DFT results

1. dissociation of adsorbed CH₄ into adsorbed CH₃ and adsorbed H on the Al-terminated (110) surface of Al₃Ta precovered with 8.6 CH₃ per nm², surface cell area 1.4 nm²: harmonic transition-state theory on r2SCAN+rVV10//rev-vdW-DF2 (remark: the same calculation in rev-vdW-DF2 missed its lab check on clean surfaces' barriers; the layer has a lower arrangement that the search missed; the layer rearranges into a higher form than its reference, and a lower one may exist) log10 of the forward rate constant in s⁻¹ (200 °C) -15.2, log10 of the forward rate constant in s⁻¹ (300 °C) -10.9, log10 of the forward rate constant in s⁻¹ (400 °C) -7.8, log10 of the reaction probability per collision from the gas (300 °C, if the layer doesn't block it) -22.3
2. N/F anion-site codoped P21/c monoclinic HfO₂ at 3.12% and 3.12% of anion sites respectively, Hf₃₂O₆₀N₂F₂ supercell, cell shape and volume relaxed to zero stress: HSE06 on r2SCAN+rVV10 geometries (remark: not checked against measurements) theoretical band gap (counting any defect levels) 5.4 eV
3. dissociation of adsorbed MoO₂F₂ into adsorbed MoOF₂ and O on O-precovered Mo(110) (10.7 O atoms per nm²), surface cell area 1.12 nm²: rev-vdW-DF2 (remark: this method missed its lab check on clean surfaces' barriers; the layer has a lower arrangement that the search missed; the barrier may be far too high, as the path may not begin at the reactant's lowest pose; the layer rearranges into a higher form than its reference, and a lower one may exist; the clean surface was searched harder than the layer) energy of the transition state less that on the clean surface, both relative to the gas 2.27 eV
4. cubic carbon (C) (space group No. 227), substitutional Sr impurity (SrC), net charge: +1, number of unpaired electrons: 3: DFT (r2SCAN) distance from Sr to C (the 3 nearest C) 2.04 Å, stretching force constant between Sr and C (the 3 nearest C) 20.1 eV/Å², distance from Sr to C (the 4th nearest C) 2.06 Å, stretching force constant between Sr and C (the 4th nearest C) 23.2 eV/Å²
5. bare monoclinic HfO2(001), O atom (bonded to C, and to Hf of the surface) of intact adsorbed CoCp(CO)2, coverage 0.95 per nm²: r2SCAN+rVV10 (remark: the surface is metastable, as it has a lower form; a bond of the surface opens) bond length O-C 1.28 Å, bond length O-Hf (to the surface) 2.06 Å, height above the adsorbate-free surface's top heavy atom 0.4 Å
6. Au on W's site in amorphous WSi2, mean over sites: DFT (r2SCAN) (remark: not checked against measurements; a learned potential made the glass; some hops differ from the host atom's; sites were chosen for an easy hop of the host's atom) binding energy to a neighbouring W vacancy (positive if they attract) 0.66 eV, activation energy of the vacancy hop relative to W's own (barrier difference less binding) -1.81 eV
7. perovskite-structured PbTiO₃, (111) film, in-plane biaxial strain of 0%, s.g. Cm, pseudocubic lattice vectors a ≤ b ≤ c: DFT (PBEsol) (remark: not checked against measurements) mean polar displacement of Ti along a 0.012 Å, mean polar displacement of Ti along b 0.012 Å, mean polar displacement of Ti along c 0.272 Å
8. Si₃N₄/GaN (polar faces), N atom (bonded to 2 Si at 1.74 to 1.75 Å and 1 Ga at 1.97 Å; 0.0 Å from the defect's centre; 1.3 Å into the amorphous Si3N4 from the interface at the Ga face (0001) of GaN) at an N dangling bond (backed by two Si and one Ga) (charge 0; spin moment 1 μB; 1.3 Å into the amorphous Si3N4 from the interface at the Ga face (0001) of GaN) in a stack: HSE06 ΔSCF (remark: atoms' shifts narrowly missed their lab check; one small model of the interface; the mean of any spin-split line; the carrier is trapped on other atoms nearby; includes this model's interface dipole) core-level N 1s binding-energy shift (relative to the mean line inside the GaN without the defect) -0.38 eV
9. ZrB2 (space group P6/mmm), Na on Zr's site, rich limits set by the pure elements or spontaneous vacancies, ignoring other compounds: optB86b-vdW on r2SCAN geometries (remark: not checked against measurements; may not be converged with the cell's size) solution energy (Zr-rich, Na from bulk Na) 4.29 eV, solution energy (B-rich, Na from bulk Na) 1.13 eV
10. hexagonal vanadium nitride (VN) (space group No. 187), Mg on the vanadium site (Mg(V)): DFT (r2SCAN) (remark: a structure wasn't relaxed in its final electronic state) Bader charge of Mg 1.69 e, magnetic moment of Mg 0.03 μB, relaxation volume 3.2 Å³, shortest Mg-N distance 2.12 Å, shortest Mg-V distance 2.63 Å
11. tetragonal rutile tin dioxide, Ta–vacancy complex (TaSn–VSn), q = -2, S = 1/2, approximately C1 symmetry: r2SCAN on HSE06 geometries net spin on all the O atoms 1.02 electrons, net spin on all the Sn atoms -0.02 electrons, net spin on all the Ta atoms 0.00 electrons
12. amorphous InZnO_x (In/Zn = 5/1), Zn atom (neighbours O at 1.96 and 1.97 Å; H at 1.64 Å; nearest metal Zn at 2.73 Å; 1.47 Å from the defect) at an O vacancy with one H 2.3 Å away (charge -1; as H on metal; the missing O was bonded to 1 In and 2 Zn; the metals nearest to the vacant site are Zn at 1.5 Å, Zn at 1.6 Å, In at 1.8 Å, In at 3.0 Å and In at 3.7 Å): DFT (r2SCAN) (remark: such values missed their lab check; a learned potential made the glass; it may ionize in a larger cell; metals trap two of the electrons, and in HSE06 such forms are almost never as stable as charge +1) quadrupole coupling C_Q of ⁶⁷Zn 8.5 MHz, field-gradient asymmetry η 0.82